DFT results

formula & symmetry & method & theoretical E$_{gap}$ [eV] & experiment \\
\hline
AgGaS$_2$ (silver gallium sulfide) & Pmn2$_1$, No. 31 & HSE06 & 0.73 & AgGaS2 (I-42d): band gap = 2.75 eV (298 K) \\